DFT results

When P2 S6 Sc1 in R3, #146 is calculated with r2SCAN+rVV10, the occupation n_3d per Sc atom is 1.6, the occupation n_3p per P atom is 2.9, the occupation n_3p per S atom is 4.5 and the band center ε_3p − E_F of occupied S states is -2.11 eV.